Simulation summary

According to RPBE//r2SCAN+rVV10, the reaction SiH2Cl2(g) → SiHCl2* + H* (dissociative adsorption) at neighbouring atoms of two dimers in one row (bare Ge and bare Ge) on clean Si(001)-2×1 (2.36 nm² cell) (remark: not checked against measurements) has an adsorption energy of the reactant before it reacts (negative values mean binding) of 0.19 eV.
According to HSE06-D3(BJ)//r2SCAN+rVV10, the ligand transfer F* + Si(CH3)4 → CH3* + SiF(CH3)3, which hands CH3 to a top Ga atom (originally bonded to 3 F and 2 O) on fluorinated β-Ga$_{2}$O$_{3}$(010) with 11.6 F/nm² (1.37 nm² cell) (remark: not checked against measurements; the surface is metastable, as it has a lower form) has a ΔE$_{ads}$ before reaction (negative if bound) of -0.84 eV, an energy of the adsorbed product state with respect to the separated reactants of -1.56 eV and a ΔE$_{r}$ between separated reactants and separated products, surface in its lowest-lying structure found of -0.86 eV.
According to HSE06-D3(BJ)//r2SCAN+rVV10, the reaction N-H* + SiMe3(NMe2) → N-SiMe3* + HNMe2 (first ligand exchange) on α-cristobalite SiO2(101) with 4.9 NH2 per nm² (1.63 nm² cell) (remark: not checked against measurements; the surface is metastable, as it has a lower form) has an adsorption energy of the reactant before it reacts (negative values mean binding) of -0.69 eV, an overall reaction energy, from separated reactants to separated products of -0.53 eV, a pre-desorption reaction energy, from separated reactants to adsorbed products of -0.95 eV and an E$_{des}$ (product) of 0.42 eV.
According to HSE06-D3(BJ)//r2SCAN+rVV10, the reaction Si2H6(g) → SiH3* + SiH3* (dissociative adsorption; SiH3 goes to the P atom and SiH3 to the In atom) at the two atoms of one dimer (bare In and bare P) on bare InP(001)(2×4) mixed-dimer surface (2.77 nm² cell) (remark: not checked against measurements) has an adsorption energy of the reactant before it reacts (negative values mean binding) of -0.46 eV and a reaction energy with the separated reactants as the zero of energy, to the product of -0.20 eV.
According to r2SCAN+rVV10, the reaction GeH4(g) → GeH3* + H* (dissociative adsorption) at two neighbouring atoms of a step's edge (bare Si and bare Si) on otherwise H-terminated 4H-SiC(000$\bar{1}$) with bilayer steps (2.62 nm² cell) (remark: not checked against measurements; a structure isn't fully relaxed; its electronic state is in doubt) has an adsorption energy of the reactant before it reacts (negative values mean binding) of -0.24 eV and a reaction energy with the separated reactants as the zero of energy, to the product of -3.11 eV.
At the RPBE//r2SCAN+rVV10 level, the reaction SiH4(g) + H* → SiH3* + H2(g) (exchange with a surface group; the molecule's Si atom gives one of its own H atoms to the leaving group, and takes the surface's) at a surface Si atom at a step's edge on H-terminated Si(001)-(2×1) with nonrebonded SB steps (4.73 nm² cell) (remark: not checked against measurements) shows an adsorption energy of the reactant before it reacts (negative values mean binding) of 0.15 eV, an overall reaction energy, from separated reactants to separated products of 0.32 eV, a pre-desorption reaction energy, from separated reactants to adsorbed products of 0.33 eV and an E$_{des}$ (product) of -0.01 eV.
At the r2SCAN+rVV10 level, the reaction HfCp(NMe2)3 → Hf(C5H5)(NMe2)2* + NMe2* (dissociative adsorption) on bare HfO$_{2}$($\bar{1}$11) slab of the monoclinic polymorph (1.31 nm² cell) (remark: not checked against measurements; a more strongly bound state lies off this path) shows an adsorption energy of the reactant before it reacts (negative values mean binding) of -2.85 eV.
According to r2SCAN+rVV10, the ligand transfer F* + GeCl4 → Cl* + GeFCl3, which hands Cl to a top Zr atom (originally bonded to 6 F) on beta-ZrF$_{4}$ (100) (1.54 nm² cell) (remark: not checked against measurements) has a ΔE$_{ads}$ before reaction (negative if bound) of -0.59 eV, a net reaction energy including product desorption, relative to the separated reactants of 0.33 eV, an energy of the adsorbed product state with respect to the separated reactants of -0.34 eV and a reaction energy of the product desorption step of 0.67 eV.
According to rev-vdW-DF2//r2SCAN+rVV10, the ligand transfer F* + SiCl2(CH3)2 → Cl* + SiFCl(CH3)2, which hands Cl to a top Zr atom (originally bonded to 5 F and 3 O) on fluorinated monoclinic ZrO2(-111), with 18.0 F per nm² (1.33 nm² cell) (remark: not checked against measurements; the starting site has a lower form; the surface is metastable, as it has a lower form) has a ΔE$_{ads}$ before reaction (negative if bound) of -0.46 eV, an energy of the adsorbed product state with respect to the separated reactants of -0.28 eV and a ΔE$_{r}$ between separated reactants and separated products, surface in its lowest-lying structure found of -0.03 eV.
According to ωB97M-V//r2SCAN+rVV10 with a CCSD(T) cluster correction, the reaction N-H* + SiH2(NHtBu)2 → N-SiH2(NHtBu)* + tBuNH2 (first ligand exchange) on β-Si$_{3}$N$_{4}$ (0001) surface with NH$_{2}$ and NH densities of 6.0 and 6.0 nm⁻², respectively (1.50 nm² cell) (remark: not checked against measurements) has an adsorption energy of the reactant before it reacts (negative values mean binding) of -0.74 eV, an overall reaction energy, from separated reactants to separated products of -0.49 eV, a pre-desorption reaction energy, from separated reactants to adsorbed products of -1.09 eV and an E$_{des}$ (product) of 0.60 eV.
At the HSE06-D3(BJ)//r2SCAN+rVV10 level, the reaction Ge2H6(g) → GeH3* + GeH3* (dissociative adsorption) at the two atoms of one dimer (bare Ge and bare Ge) on hydrogen-covered Ge$_{0.875}$Sn$_{0.125}$ (001) surface with 2×1 periodicity, apart from the reaction site, with in-plane lattice constrained to germanium (ε = −1.9%) (2.56 nm² cell) (remark: not checked against measurements; one random arrangement of the alloy) shows an adsorption energy of the reactant before it reacts (negative values mean binding) of -0.74 eV and a reaction energy with the separated reactants as the zero of energy, to the product of -2.23 eV.
At the r2SCAN+rVV10 level, the reaction CBr4(g) → CBr3* + Br* (dissociative adsorption; CBr3 goes to the As atom and Br to the Ga atom) at two bonded surface atoms (bare Ga and bare As) on clean GaAs (110) (1.35 nm² cell) (remark: not checked against measurements) shows an adsorption energy of the reactant before it reacts (negative values mean binding) of -0.65 eV and a reaction energy with the separated reactants as the zero of energy, to the product of -2.37 eV.
At the RPBE//r2SCAN+rVV10 level, the etch step (*Ge)2(*GeH)GeH + NH3(g) → (*Ge)(*GeH)GeH(NH2) + *GeH (NH3 breaking the Ge-Ge back bond) on hydrogen-passivated Ge(100)-2×1 surface with one hydrogen atom on each dimer atom (1.28 nm² cell) (remark: not checked against measurements) shows a ΔE$_{ads}$ prior to reaction (< 0 when bound) of 0.13 eV and a product energy minus the sum of the isolated reactant energies of 1.36 eV.
At the r2SCAN+rVV10 level, the etch step *Al + *OH + HF(g) → *Al-F + H2O(g) (HF turning OH into H2O; once the site has reacted with 1 HF) on unmodified α-Al$_{2}$O$_{3}$(0001) surface (1.37 nm² cell) (remark: not checked against measurements) shows a ΔE$_{ads}$ before reaction (negative if bound) of -0.74 eV and an E$_{rxn}$ at the best site found, isolated reactants to isolated products of -0.18 eV.
At the r2SCAN+rVV10 level, the etch step HF(g) → F (on 3 Nb) + H (on 3 Nb) (HF breaking its H-F bond) on bare Nb(110) (1.23 nm² cell) (remark: not checked against measurements) shows a ΔE$_{ads}$ before reaction (negative if bound) of -0.42 eV and a reaction energy with the separated reactants as the zero of energy of -2.79 eV.
At the rev-vdW-DF2//r2SCAN+rVV10 level, the reaction AlMe3 → AlMe2* + Me* (dissociative adsorption) on bare Cu(111) (0.88 nm² cell) (remark: not checked against measurements) shows an adsorption energy of the reactant before it reacts (negative values mean binding) of -0.74 eV and a reaction energy with the separated reactants as the zero of energy, to the product of -0.71 eV.